Calculated properties

Q: What does r2SCAN+rVV10//rev-vdW-DF2 give for H* on EtCp-precovered Ru(0001) (1.3 EtCp/nm²) (simulation cell of 1.59 nm² in the surface plane) (remark: the same calculation in rev-vdW-DF2 missed its lab check on clean surfaces; the clean surface's cell may differ in width)?
A: The change in adsorbate binding energy from the clean surface (positive = weakened, negative = strengthened) is 0.02 eV.